Q: What does DFT-HSE06 give for CoMgIn3 in Pm-3m (remark: doubtful: the cell and its end members may not have kept one structure)?
A: The alloy formation enthalpy from the Pm-3m parent compounds CoIn4 and CoMg4 is -31.36 meV/atom.